{"compound": "Rb2TlSbCl6", "space_group": "P21/c", "method": "r2SCAN+rVV10", "EFG Vzz (Rb) [×10²¹ V/m²]": -1.87, "(Vxx − Vyy)/Vzz at the Rb site": 0.60, "absolute value of the nuclear quadrupole coupling constant of rubidium [MHz]": 6.05, "highest Rb NQR frequency [MHz]": 3.20, "EFG Vzz (Tl) [×10²¹ V/m²]": 3.40, "(Vxx − Vyy)/Vzz at the Tl site": 0.64}